Calculated properties

Q: What does PBE0-D4//rev-vdW-DF2 give for the sublimation 1/3 Au3(C5HF6N2)3(s) → AuC5F6HN2(g) (C5HF6N2 has SMILES FC(F)(F)c1cc(C(F)(F)F)[n-]n1) (crystal of discrete molecules packed in P-1, 2 f.u. in the primitive cell) (remark: the same calculation in rev-vdW-DF2 missed its lab check on differences between like compounds)?
A: The static-lattice sublimation energy is 313.9 kJ/mol and the latent heat of sublimation at 298 K, estimated by subtracting 2RT from the static energy is 308.9 kJ/mol.

Task: estimate the RPBE on r2SCAN geometries result for Pd impurity in Zr (P63/mmc, No. 194) (remark: the same calculation in r2SCAN missed its lab check on differences between solutes).
Answer: equilibrium E_a for diffusion via vacancies, from the ground-state site 2.67 eV